First-principles data

With GLLB-SC, we obtain for BeZn2S3 in No. 156 (+2% isotropic strain within the (10-10) plane) a harmonic mean of the directional hole effective masses of 0.498 m₀.
With GGA-PBE, we obtain for Ga2AlAs3 in No. 119 (+2.25% uniaxial deformation along [100], cell otherwise fixed) a harmonic mean of the directional hole effective masses of 0.127 m₀.
Calculations on MgCdSe2 in No. 166 (fixed MgZnSe2 cell) with GLLB-SC (remark: doubtful) yield a harmonic mean of the directional hole effective masses of 0.643 m₀.
Calculations on In2GaN3 in Immm with GGA-PBEsol yield a harmonic mean of the directional hole effective masses of 0.638 m₀, a modulus of rigidity (Hill average) of 109.7 GPa, a Young's modulus (Voigt–Reuss–Hill average) of 275.7 GPa, a Poisson's ratio (Voigt–Reuss–Hill average) of 0.256 and a longitudinal wave velocity of the polycrystalline aggregate of 6.407 km s⁻¹.
Calculations on Na2Te in Fm-3m (-0.8% biaxial strain in the (001) plane) with GLLB-SC yield a harmonic mean of the directional hole effective masses of 0.838 m₀.
With GGA-PBEsol, we obtain for MgSnO3 in No. 148 (fixed MgTiO3 cell) (remark: doubtful) a harmonic mean of the directional hole effective masses of 1.673 m₀.
With GGA-PBE, we obtain for ZnO (+2% biaxial (0001) strain at constant perpendicular cell length) a harmonic mean of the directional hole effective masses of 0.370 m₀, a strain energy of 8.682 meV/atom and an average of the two in-plane principal stresses (tension taken as positive) of 5.435 GPa. In experiments on unstrained ZnO (wurtzite, P63mc), the hole mass is 0.59 m_e (single value).
With GGA-PBE, we obtain for SnSiO4 in No. 82 (remark: doubtful) a harmonic mean of the directional hole effective masses of 5.235 m₀.